Computed values

Crystal & Space group & Case & Method & Remark & Vacuum work function [eV] \\
\hline
Cu8Se & I4/mmm, no. 139 & (100) surface, 15.6 Å film & LDA & doubtful: the cells may differ in a second way, such as a distortion that only some of them made, so their differences needn't come from the stated change & 5.10 \\